Computed values

Ag5Au4Zn (P-1) | DFT-r2SCAN | energy of formation -0.09 eV/atom
CoRh5 (Pmmm) | DFT-r2SCAN | energy of formation 0.03 eV/atom
Rb2PbGeCl6 (P1) | r2SCAN+rVV10 | energy of formation -1.64 eV/atom
Hf15SiO32 (P1) | DFT-r2SCAN | energy of formation -3.71 eV/atom
BaAuInSn2 (Imm2) | DFT-r2SCAN | energy of formation -0.59 eV/atom
MoSb2Se (P21/c) | DFT-r2SCAN | energy of formation -0.31 eV/atom
Hf5ZrFe6 (Cmmm) | DFT-r2SCAN | energy of formation -0.11 eV/atom
Ba3Br2F4 (I4/mmm) | DFT-r2SCAN | energy of formation -3.68 eV/atom